DFT-r2SCAN run on TlAgAl2F8 (space group I4/mmm) (remark: doubtful: the cell and its end members may not have kept one structure) finished: enthalpy of mixing ΔH_mix from the P4/mmm end members TlAlF₄ and AgAlF₄ = 0.197 meV/atom